With DD-PBE0 on HSE06 geometries, we obtain for a S(O)-C(O) pair in quartz (silica) [P3221, No. 154] (charge +1, spin 1/2, about C1 symmetry, nucleus: Si with 3 O at 1.60 to 1.64 Å and 1 C at 1.86 Å, 1.86 Å from the atom with the most spin) (remark: the isotropic part lacks core polarization) a ²⁹Si isotropic hyperfine coupling constant of 38.7 MHz and an A_dip(²⁹Si) (A∥ = A_iso + 2A_dip) of -2.31 MHz.